Calculated properties

bare TiN(100) surface, surface Ti atom (bonded to 5 N, and to N of the adsorbate; 0.1 Å below the adsorbate-free surface's top heavy atom) beside intact adsorbed imidazole, areal coverage of 0.86 per square nanometer by r²SCAN on r²SCAN+rVV10 geometries → net Bader charge of the titanium atom in the ground state 1.88 e